DFT results

According to HSE06+BSE, BrCl<sub>3</sub>CuGa [P1, No. 1] has a binding energy of the first direct exciton of 0.791 eV, an excitation energy of the lowest-lying bright excitonic state of 2.964 eV and a n at 589 nm including e–h interaction of 1.981.
According to r2SCAN meta-GGA, Ga<sub>4</sub>MgO<sub>8</sub>Zn [Amm2, No. 38] has a calculated band gap of 2.9 eV. Experiment gives Zn0.5Mg0.5Ga2O4 (alloy, spinel, Fd-3m) a band gap of 4.75 eV (single crystal).
According to PBEsol+DMFT, CoPd [R-3m, No. 166] (at 3 GPa) has a long-time d-shell moment in the paramagnet (maximum over sites) of 1.844 μB and a largest equal-time local magnetic moment of any d shell of 1.949 μB.
At the r2SCAN+rVV10 level, BrPPbSr [R3m, No. 160] (uniaxial [1-100] strain of +1%) shows a lattice parameter a of 4.278 Å, a c-axis length of 23.59 Å, a density ρ of 5.439 g/cm3, a mean nearest-neighbour (NN) spacing of 2.948 Å, a smallest first-neighbour distance of phosphorus of 2.841 Å and a longest P–X distance (X = first-shell neighbor) of 3.037 Å.
According to rev-vdW-DF2, Mo<sub>3</sub>S<sub>3</sub>Se<sub>2</sub>Te [Cm, No. 8] has an E<sub>form</sub> of -0.8 eV atom⁻¹.
According to r2SCAN meta-GGA, MoN<sub>2</sub>TiZr<sub>2</sub> [Amm2, No. 38] has a DOS within ~0.2 eV of E<sub>F</sub> of 0.526 states/eV per atom.
At the SevenNet-0 (machine-learned potential) level, La<sub>2</sub>O<sub>6</sub>PbTi [R3, No. 146] shows an elastic modulus C<sub>44</sub> of 32.25 GPa, a ν<sub>H</sub> of 0.343, a polycrystalline longitudinal sound velocity of 4.433 km s⁻¹, an isotropic aggregate V<sub>S</sub> of 2.167 km s⁻¹ and a θ<sub>D</sub> from the mean sound velocity of 287.1 K.
According to r2SCAN meta-GGA, Lu<sub>2</sub>NO [R-3m, No. 166] (using the Sc<sub>2</sub>NO cell parameters) has a DOS within ~0.2 eV of E<sub>F</sub> of 0.192 states/eV per atom and a ⟨v<sub>F</sub>⟩ of 9.706 10⁵ m/s.
At the PET-OMat-S (machine-learned potential) level, NbNi<sub>2</sub> [Fd-3m, No. 227] shows an E<sub>form</sub> of -0.2 eV atom⁻¹.
According to HSE06 hybrid DFT, Al<sub>4</sub>AsGa<sub>2</sub>Sb<sub>5</sub> [P3m1, No. 156] has an E<sub>form</sub> of -0.3 eV atom⁻¹.
According to HSE06 hybrid DFT, O<sub>7</sub>Sb<sub>2</sub>Zn<sub>2</sub> [C2/m, No. 12] has an electron effective mass m* of 0.30 m_e.
At the WC level, O<sub>6</sub>RbSbV<sub>2</sub> [I-42m, No. 121] shows a DOS within ~0.2 eV of E<sub>F</sub> of 0.449 states/eV per atom, a degree of spin polarisation around E<sub>F</sub> of 56.93 % and a maximum site-projected spin moment of 0.741 μB.
At the HSE06 hybrid DFT level, Co<sub>4</sub>IrNi<sub>3</sub> [P3m1, No. 156] shows a calculated band gap of 0.0 eV.
At the HSE06 hybrid DFT level, CoGeIrMn [F-43m, No. 216] shows an incompressibility of 182 GPa.
At the WC+SOC level, CaCuRuSi<sub>2</sub> [I-4m2, No. 119] (-0.5% (001) biaxial strain) shows a calculated band gap of 0.0 eV.
At the PET-MAD-S 1.6 (machine-learned potential) level, RuZn<sub>7</sub> [Fm-3m, No. 225] (uniaxial [001] strain of -1%) shows a strain energy per atom of 0.251 meV atom⁻¹ and an axial stress under uniaxial loading (tensile positive) of -0.648 GPa.
At the DFT (PBEsol) level, Cs<sub>2</sub>S<sub>4</sub>U [I4/mmm, No. 139] shows a lowest zone-centre optic mode frequency (negative when imaginary) of 48.48 cm⁻¹.
According to optPBE-vdW, CoFePt<sub>5</sub> [R3m, No. 160] (uniaxial [0001] strain of +1%) has a net spin moment of 0.9 μ_B/atom.
At the DFT (PBEsol) level, Pd6Cu2B [Fm-3m] (+1% biaxial strain in the (001) plane) shows an optical reflectivity at a wavelength of 589 nm of 64.73 %, an index of refraction at 589 nm of 2.143, a 589 nm extinction coefficient of 3.798, an index of refraction at 193 nm of 1.532 and a 193 nm extinction coefficient of 1.571.
At the DFT (PBEsol) level, BiLaO<sub>2</sub> [R-3m, No. 166] shows an E<sub>form</sub> of -2.4 eV atom⁻¹.
According to HISS, FeIr<sub>3</sub> [Pm-3m, No. 221] (using the UIr<sub>3</sub> cell parameters) has a calculated band gap of 0.0 eV.
According to r2SCAN meta-GGA, Ge<sub>3</sub>Si [C2/m, No. 12] (+1.5% [100] uniaxial strain, lateral dimensions fixed) has a reciprocal of the direction-averaged inverse hole effective mass of 0.102 m_e.
According to r2SCAN meta-GGA, ilmenite-type ZnTiO3 [R-3] (+0.5% uniaxial strain along [0001]) (remark: doubtful) has an electron effective mass m* of 3.16 m_e.
At the r2SCANh level, Cd<sub>3</sub>STe<sub>3</sub>Zn [R3m, No. 160] shows a calculated direct gap E<sub>g</sub>,dir of 1.226 eV and a 50th-percentile optical transition energy of 5.384 eV.